At the HSE06 hybrid DFT level, the (10-11) face of rhombohedral MgHfO3 (space group R-3) (17.5 Å film) shows a surface energy of 1.54 J/m².

At the GGA-PBEsol level, the (001) surface of Ti4GaS8 (space group F-43m) (9.8 Å film) shows a density of states within about 0.2 eV of the Fermi level of 0.450 states/eV per atom.

According to GGA-PBEsol, tetragonal LaYIr2P2O2 (space group P4mm) has a density of states within about 0.4 eV of the Fermi level of 0.327 states/eV per atom.

According to HSE06 hybrid DFT, the P_O defect in rhombohedral LiFeC2O6 (space group R-3) (1 in 24) (remark: not the ground state) has a theoretical gap between filled and empty levels of 0.712 eV, a net spin moment of the cell of 17 μB and a largest spin moment on one atom of 4.215 μB.

According to DFT-LDA, the (010) surface of PdIrTe3 (space group Cmc21) (10.4 Å film) has a density of states within about 0.2 eV of the Fermi level of 0.686 states/eV per atom.

According to r2SCAN meta-GGA, the (11-20) face of rhombohedral Rb3K2AgSb2 (space group R-3m) (9.1 Å film) has a surface energy of 0.35 J/m².

At the HSE06+D3(BJ) level, the neutral S_Se defect (next to 3 Pt) in trigonal SnPt3S4Se4 (space group P-3m1) (36-atom cell) shows a theoretical widest gap near the Fermi level of 0.981 eV and a theoretical gap between filled and empty levels of 0.981 eV.

According to r2SCAN meta-GGA, cubic Pb2FeNbO6 (space group Fm-3m) has a magnetic moment of 0.50 μB per atom.